First-principles data

Br6 Ge1 Tl1 Y1 (P312), neutral Tl self-interstitial (Tl(i)), 27-atom cell, μi = μi(pure element) by r2SCAN meta-GGA => E_form 1.50 eV
(010) Fe1 Ir5 surface (Cm), 5.4 Å thick film by HSE06 hybrid DFT => density of electronic states g(E) within roughly 0.2 eV on either side of the Fermi level 0.581 states/eV per atom, spin polarization ratio near the Fermi energy -10.88 %, maximum site-projected spin moment 3.656 Bohr magnetons
MoRuGe, (11-20) film, about 8 Å thick (on the ordered crystal's own axes), with Pd for the outermost Ru by HSE06 hybrid DFT => vacuum work function 4.66 eV
(001) Ag5 Au1 Y6 surface (P2/m), 15.2 Å thick film by DFT (PBEsol) => density of electronic states g(E) within roughly 0.2 eV on either side of the Fermi level 0.807 states/eV per atom
Hf2 Mg1 Pd9 (P4/mmm) by rev-vdW-DF2 => density of electronic states g(E) within roughly 0.4 eV on either side of the Fermi level 0.536 states/eV per atom
L12 TiRh3, Bi substituting for Ti (Bi(Ti)), 1-in-8 replacement by DFT (PBEsol) (remark: doubtful) => substitution energy E_sub 2.74 eV
Ag1 Au5 Sc6, (010) surface slab, thickness ≈ 7 Å, indexed as {110} in the underlying cubic cell, Li substituted for the outermost Au by mBEEF => density of electronic states g(E) within roughly 0.2 eV on either side of the Fermi level 1.291 states/eV per atom
Al1 As1 In5 P5 (Pm), neutral antisite Al on the In sublattice (Al(In)) (site 5 of 5), 24-atom cell, μi = μi(pure element) by rev-vdW-DF2 (remark: doubtful: it includes the strain energy of another functional's geometry) => E_form -0.88 eV
(100) Ba2 F6 Mg1 surface (I4/mmm), 4.0 Å thick film by DFT (PBEsol) => electron affinity χ 1.47 eV
(010) Au2 Ba2 Sn1 surface (Immm), 6.4 Å thick film by HSE06 hybrid DFT => calculated Eg 0.44 eV
S2 Zr3 (Fmmm) by DFT (PBEsol) => mean atomic volume 18.6 Å³ per atom
ZrNbMn4 (P-3m1), (10-10) surface, 12.5 Å film by r2SCAN+rVV10 (remark: doubtful: it includes the strain energy of another functional's geometry) => surface formation energy 2.37 J m⁻²
Au2Cu (I4/mmm), (001) surface, 17.2 Å film by HSEsol+SOC (remark: doubtful: it includes the strain energy of another functional's geometry) => surface formation energy 1.03 J m⁻²
Al2 Mg1 Se4 (R-3m), isolated sheet, 1-layer slab by HSE06+D3 => effective mass of electrons 0.18 m₀
As2 Hf1 Ni7 (I4/mmm), neutral Hf vacancy (V(Hf)), 50-atom cell, μi = μi(pure element) by MACE-MPA-0 (machine-learned potential) => E_form 4.04 eV
As1 Bi1 Te4 Tl2 (P2/m), Sn substituting for As (Sn(As)), 1-in-4 replacement by r2SCAN meta-GGA => a 7.683 Å, cell length b 4.431 Å, cell parameter along the c axis 8.318 Å, average bond length at the dopant site (6 nearest neighbors) 3.128 Å, change in cell volume per atom 0.625 %
(010) P1 Ru1 Se1 surface (P2_1/c), 11.8 Å thick film by r2SCAN meta-GGA => E_vac − E_VBM 4.87 eV
(001) Cu4 Ni4 Rh1 surface (I4/mmm), 3.5 Å thick film by DFT (PBEsol) => calculated Eg 0.00 eV
BaLaAuTe3 (Cmcm), Mg substituting for Au, 1 in 6 by r2SCAN meta-GGA => substitution energy E_sub -0.53 eV
CaLa3Se4 (Pm-3m), neutral La-on-Ca antisite, 32-atom cell, from the pure elements by PET-OMAD-S (machine-learned potential) => E_form 0.31 eV
Bi2 Cs1 Cu1 S4 (P2_1/m), Te substituting for S (Te(S)) (next to 4 Bi), 1-in-16 replacement by r2SCAN meta-GGA (remark: doubtful: the cells may differ in a second way, such as a distortion that only some of them made, so their differences needn't come from the stated change) => calculated largest gap near EF 0.635 eV, calculated gap between the highest occupied and lowest unoccupied levels 0.635 eV
As2 Hf1 Ni1 (Pnma) by r2SCAN+rVV10 => calculated Eg 0.00 eV
Ga7As5Sb2 (P1), neutral Ga-on-As antisite (site 3 of 5), 28-atom cell, from the pure elements by DFT (PBEsol) (remark: doubtful) => E_form 1.49 eV
Cd1 Hg1 S3 Zn1 (Pmm2), neutral antisite Zn on the S sublattice (Zn(S)) (next to 1 Cd, 2 Hg and 1 Zn), 24-atom supercell by mTASK (remark: doubtful: the k-points may have missed a band edge, or a crossing of bands) => calculated gap between the highest occupied and lowest unoccupied levels 0.491 eV